Calculated properties

We ran r2SCAN on Sr2TeF2 (I4/mmm) and found that its in-plane electron effective mass m*ab is 0.87 m_e and its electron effective mass along c is 3.2 m_e.
When monoclinic Na2Rh2GeS6 (C2/m) is calculated with r2SCAN, the effective electron mass in the b direction is 0.69 m_e, the effective mass of electrons at an angle of 14° to [10−1] is 0.83 m_e and the effective mass of electrons at an angle of 7° to [101] is 2.3 m_e.
When Na2NpTaN4 (P2/m) is calculated with r2SCAN, the effective electron mass at 14° to the a direction is 0.94 m_e, the effective electron mass in the b direction is 1.5 m_e and the me* at 14° from the ab-plane normal is 4.3 m_e.
We ran r2SCAN+U+rVV10 on monoclinic KCa2MnCl8 (P2/m) and found that its electron eff. mass (20° off the (100) normal) is 17 m_e and its effective electron mass in the b direction is 28 m_e.
When monoclinic Fe5O8 (C2/m) is calculated with r2SCAN+U, the me* at 3° from c is 1.6 m_e, the electron eff. mass (3° off the (100) normal) is 2.5 m_e and the effective electron mass in the b direction is 3.2 m_e.
We ran r2SCAN on trigonal CsHo(SeO4)2 (P-3) and found that its in-plane electron effective mass m*ab is 0.59 m_e and its electron effective mass along c is 0.72 m_e.
We ran r2SCAN on Cu2CmO4 (I41/a) and found that its in-plane electron effective mass m*ab is 1.6 m_e and its electron effective mass along c is 1.0 m_e.
We ran r2SCAN+rVV10 on triclinic C9H14N4NiS4 (P-1) and found that its effective mass of electrons at an angle of 5° to the crystallographic b axis is 3.9 m_e and its electron eff. mass (15° off the (100) normal) is 46 m_e.
When orthorhombic RbAlBr4 (Pnma) is calculated with r2SCAN+rVV10, the effective electron mass in the b direction is 0.35 m_e, the electron effective mass along c is 0.38 m_e and the me* along a is 0.41 m_e.
When orthorhombic stannic fluoride (Cmmm) is calculated with r2SCAN+rVV10, the electron effective mass along c is 0.47 m_e, the effective electron mass in the b direction is 0.50 m_e and the me* along a is 0.68 m_e.
We ran r2SCAN on MgCdTi2O6 (R3) and found that its in-plane electron effective mass m*ab is 3.1 m_e and its electron effective mass along c is 6.9 m_e.
When monoclinic Na2MgSiO4 (Pc) is calculated with r2SCAN, the effective electron mass in the b direction is 0.45 m_e, the me* at 15° from the ab-plane normal is 0.46 m_e and the effective electron mass at 15° to the a direction is 0.47 m_e.
We ran r2SCAN on Li2USnSe4 (P2/m) and found that its effective electron mass in the b direction is 2.7 m_e, its me* at 2° from c is 2.8 m_e and its electron eff. mass (2° off the (100) normal) is 37 m_e.
We ran r2SCAN on orthorhombic SrAgAsO4 (Cmcm) and found that its electron effective mass along c is 0.29 m_e, its effective electron mass in the b direction is 0.43 m_e and its me* along a is 0.50 m_e.
We ran r2SCAN+rVV10 on rhombohedral K4La3PrSe8 (R-3m) and found that its in-plane electron effective mass m*ab is 0.66 m_e and its electron effective mass along c is 0.77 m_e.
When 15R-barium manganese trioxide (R-3m) is calculated with r2SCAN+U, the in-plane electron effective mass m*ab is 3.8 m_e.
We ran r2SCAN on monoclinic Tl2RuW3O12 (C2/m) and found that its me* along a is 1.2 m_e, its effective electron mass in the b direction is 4.3 m_e and its conduction-band effective mass normal to the (001) plane is 5.0 m_e.
When tetragonal KCdAs (P4/nmm) is calculated with r2SCAN+rVV10, the in-plane electron effective mass m*ab is 0.10 m_e and the electron effective mass along c is 0.16 m_e.
When monoclinic Cs2CaCrI6 (C2/m) is calculated with r2SCAN+U+rVV10, the effective electron mass in the b direction is 1.1 m_e and the me* along a is 17 m_e.
When triclinic C20H20Cu5N6O14 (P-1) is calculated with r2SCAN+rVV10, the [110]-direction electron mass is 13 m_e.
We ran r2SCAN+U on rhombohedral LiTaMo2O6 (R3) and found that its in-plane electron effective mass m*ab is 4.8 m_e and its electron effective mass along c is 10 m_e.
When triclinic C12H9Cl3INO (P-1) is calculated with r2SCAN+rVV10, the effective mass of electrons at an angle of 12° to [1−11] is 3.9 m_e, the electron eff. mass (23° off the (100) normal) is 7.3 m_e and the effective mass of electrons at an angle of 14° to the crystallographic b axis is 17 m_e.
We ran r2SCAN+rVV10 on Bi2SbS4Br (C2/m) and found that its effective electron mass in the b direction is 0.13 m_e, its effective electron mass at 3° to the a direction is 0.16 m_e and its me* at 3° from the ab-plane normal is 0.32 m_e.
We ran r2SCAN+rVV10 on rhombohedral Sb2Se2S (R3m) and found that its in-plane electron effective mass m*ab is 0.19 m_e and its electron effective mass along c is 1.1 m_e.
When monoclinic Th(SeO3)(SeO4) (P21/c) is calculated with r2SCAN, the me* at 5° from the ab-plane normal is 3.0 m_e, the effective electron mass in the b direction is 4.9 m_e and the effective electron mass at 5° to the a direction is 8.9 m_e.
We ran r2SCAN+rVV10 on rhombohedral Ba8RhAs3Cl4 (R-3m) and found that its in-plane electron effective mass m*ab is 1.3 m_e and its electron effective mass along c is 1.0 m_e.
We ran r2SCAN+rVV10 on K2SeI6 (I4/m) and found that its in-plane electron effective mass m*ab is 0.71 m_e and its electron effective mass along c is 0.49 m_e.
When triclinic KMnTiSe3 (P-1) is calculated with r2SCAN, the effective electron mass in the b direction is 0.41 m_e, the me* at 2° from the ab-plane normal is 24 m_e and the electron eff. mass (2° off the (100) normal) is 46 m_e.
We ran r2SCAN+U on tetragonal Sr2InMoO6 (I4/mmm) and found that its in-plane electron effective mass m*ab is 3.0 m_e and its electron effective mass along c is 1.9 m_e.
We ran r2SCAN+U+rVV10 on CuFeI2Cl2 (C2) and found that its effective electron mass in the b direction is 5.4 m_e, its me* at 13° from the ab-plane normal is 8.1 m_e and its effective electron mass at 13° to the a direction is 16 m_e.
When orthorhombic BaCaGe (Pnma) is calculated with r2SCAN, the effective electron mass in the b direction is 0.21 m_e, the electron effective mass along c is 0.46 m_e and the me* along a is 0.64 m_e.
We ran r2SCAN on tetragonal trisilver phosphate (I-42m) and found that its in-plane electron effective mass m*ab is 0.39 m_e and its electron effective mass along c is 0.44 m_e.